Calculated properties

reconstructed a-SiO2 surface with OH, further modified with 2.8 HF per nm², recoil ejection of SiF2 from the surface, kick along the outward normal to the group SiF2 as a whole, which has 2 Si-O bonds to the surface and whose Si lies 3.09 Å below the highest atom, 1.45 nm² cell at 0 K, one trajectory after a recoil of 20.83 eV, the departing fragment being the kicked atoms with any ligands that hung on them, less any that have broken away; r2SCAN molecular dynamics (remark: a learned potential made the glass); peak restoring force F_max on the ejecting fragment 8.56 eV/Å; vertical rise of the escaping fragment at the force maximum 1.16 Å